{"compound": "pyrochlore Ru2Gd2O7", "method": "r²SCAN+DMFT at 600 K, paramagnetic", "DMFT band gap in the paramagnetic phase [eV]": 0.0}
{"compound": "HfNbO4", "space_group": "I41md", "method": "HSE06 hybrid DFT", "calculated smallest direct band-gap energy E_g,dir [eV]": 1.53}